DFT results

1. N_O defect in amorphous InGaZnO4 with a low mass density of 4.75 g cm⁻³, at an O site originally bonded to Ga at 1.84 Å, Ga at 2.02 Å, In at 2.25 Å, Zn at 2.35 Å, Fermi level at the conduction band minimum, against ½N2 and ½O2: DFT (r2SCAN) (remark: a learned potential made the glass; not checked against measurements, and a related check on crystals missed; one site in one model) E_form, charge state +1 5.39 eV, E_form, charge state -1 3.95 eV
2. Ru(CH3NC(CH2)NCH3)* on Ru(10-11): r2SCAN+rVV10//rev-vdW-DF2 (remark: the same calculation in rev-vdW-DF2 missed its lab check) ΔE_f [Ru(s), CH4(g), NH3(g), H2(g) reference] 3.90 eV
3. Cl_i in a-In-Ga-Zn-O (In:Ga:Zn = 5:1:3), at a site where it rests at charge -1 as a chloride ion, with Cl bonded to In at 2.38 Å, Zn at 2.50 Å, Ga at 2.67 Å, Fermi level at the conduction band minimum, against ½Cl2: HISS (remark: a learned potential made the glass; not checked against measurements; one site in one model) E_form, charge state -1 -1.00 eV
4. surface-bound Ti(N(CH3)2) on Al3Ti (110), Al-terminated: optB88-vdW//rev-vdW-DF2 (remark: the same calculation in rev-vdW-DF2 missed its lab check; the program warned about an electronic state) ΔE_f [Ti(s), CH4(g), NH3(g), H2(g) reference] 1.05 eV
5. CHCC adsorbed on the Al/Sc termination of Al3Sc(111): optB88-vdW//rev-vdW-DF2 (remark: the same calculation in rev-vdW-DF2 missed its lab check) reaction energy of formation from gaseous CH4 and gaseous H2 4.07 eV
6. Ir(C2H4)(acac) adsorbed on Ir(111), acac: acetylacetonate: optB88-vdW//rev-vdW-DF2 (remark: the same calculation in rev-vdW-DF2 missed its lab check) ΔE_f [Ir(s), CH4(g), H2O(g), H2(g) reference] 6.13 eV
7. CH3CH(CH3)NCHCNC(CH2)CH3 adsorption on Ni-terminated δ-Ni2Si(100), axes ordered b < a < c: rev-vdW-DF2 (remark: this method missed its lab check) formation energy referenced to gas-phase CH4, NH3 and H2 7.10 eV
8. adsorbed MoF on Mo(321) with preadsorbed F at 5.4 atoms/nm², 1.11 nm² cell: r2SCAN+rVV10//rev-vdW-DF2 (remark: the same calculation in rev-vdW-DF2 missed its lab check on clean surfaces; the layer rearranges into a higher form than its reference, and a lower one may exist) formation energy w.r.t. Mo(s) + HF(g) + H2(g) -0.50 eV, adsorption energy relative to that on the clean surface (positive = destabilized) 0.76 eV